Task: estimate the LAK on r2SCAN geometries result for a Zn atom (bonded to 4 O at 1.91 to 2.04 Å) in InGaZnO₄ (amorphous, quench rate = 3 K/ps) (defect-free quenched configuration #2) (remark: such values missed their lab check; a learned potential made the glass).
Answer: QCC C_Q for Zn-67 18.9 MHz